{"formula": "rhombohedral PtZnO₃", "sg": "R3̄", "xc": "r2SCAN", "valence-band hole effective mass within the ab plane [m0]": 1.6, "effective mass of holes in the c direction [m0]": 2.8}
{"formula": "rhombohedral PdY₃Na₃O₈", "sg": "R3̄m", "xc": "r2SCAN", "valence-band hole effective mass within the ab plane [m0]": 2.3, "effective mass of holes in the c direction [m0]": 12}